{"formula": "orthorhombic CaY2Cu2AgIn3", "sg": "Amm2", "xc": "DFT (r2SCAN)", "real part of the dielectric function at 633 nm": 0.00, "imaginary part of the dielectric function at 633 nm": 19}
{"formula": "tetragonal Sc3S4 (scandium sulfide)", "sg": "I4/mmm", "xc": "DFT (r2SCAN)", "remark": "metallic, and in good metals electrons carry most of the heat", "electronic contribution to the thermal conductivity at room temperature (Wiedemann–Franz law) [W/m-K]": 28, "ratio of bulk to shear moduli (K/G)": 1.48, "longitudinal wave velocity [km s⁻¹]": 7.31, "shear wave velocity [km s⁻¹]": 4.36, "Debye sound velocity vD [km s⁻¹]": 4.83, "Debye temperature TD [K]": 533, "minimum lattice thermal conductivity [W/m-K]": 1.2}
{"formula": "cubic Ra2CaPtO6 (radium calcium platinum oxide)", "sg": "Fm-3m", "xc": "DFT (r2SCAN)", "calculated electronic band gap Eg with SOC included [eV]": 0.00}
{"formula": "rhombohedral CmAuAl4Ge2", "sg": "R-3m", "xc": "DFT (r2SCAN)", "per-atom curium 6d orbital population (occupied states)": 2.2, "occupied Cm 6d band center relative to the Fermi level [eV]": -3.39, "per-atom curium 5f orbital population (occupied states)": 7.1, "occupied Cm 5f band center relative to the Fermi level [eV]": -4.14, "Au 5d PDOS per atom integrated over occupied states": 9.5, "DOS-weighted average of E − EF over occupied Au 5d states [eV]": -6.89}